## triclinic C18H10Cl2 (P-1), external pressure of 2 GPa
HISS results
calculated energy gap: 1.75 eV

## Ba3GeO4 (P4/mmm)
HSE06 hybrid DFT results
calculated energy gap: 1.65 eV

## trigonal Hg6S4SeTe (P3m1), lattice parameters set to Cd6S4SeTe values
PBEsol+D3(BJ) results
calculated energy gap: 0.00 eV

## monoclinic KHSe (Cc)
B3PW91 results
calculated energy gap: 4.16 eV

## Zn5HgSe6 (P1)
r2SCAN meta-GGA results
calculated energy gap: 0.80 eV

## BaSrCuAsO (Cm)
TASK results
remark: doubtful: a label or description may not fit the structure that was computed
calculated energy gap: 1.22 eV

## tetragonal Hg2Au2La (I4/mmm)
MS2 results
calculated energy gap: 0.00 eV

## cubic KSbF6 (potassium hexafluoroantimonate) (Fm-3m), +1% axial strain in the [001] direction
DFT (PBEsol) results
calculated energy gap: 5.35 eV

## Cu3Ti-type SnCu3
HSE06 hybrid DFT results
calculated energy gap: 0.00 eV
experimental value: SnCu3 (phase not stated): band gap = 0 eV (a metal, no gap)

## tetragonal Cu3Ti2 (I4/mmm)
HISS results
calculated energy gap: 0.00 eV

## monoclinic Bi4Sc2Ba3 (C2/m), (100) biaxial strain, ε = -1.5%
HSE06 hybrid DFT results
calculated energy gap: 0.75 eV

## triclinic LuY3S4Te2 (P-1), ordered P-1 structure with 43% unlike-atom pairs
MGGAC results
calculated energy gap: 2.59 eV